rock-salt BaO [Fm-3m], (001) surface, 11.0 Å film / WC (remark: doubtful: it includes the strain energy of another functional's geometry) / surface energy 0.34 J/m²
InGa2AlSb4 [P3m1], (11-20) surface, 6.6 Å film / PET-MAD-S 1.6+D3(BJ) (machine-learned potential) / surface energy 0.62 J/m²
RuIr [Pmmn, #59], (001)-oriented surface, 19.0 Å film / MACE-MPA-0 (machine-learned potential) / surface energy 3.54 J/m²
In3P2As [P3m1, #156], (11-20)-oriented surface, 6.3 Å film / PET-OMat-S (machine-learned potential) / surface energy 0.55 J/m²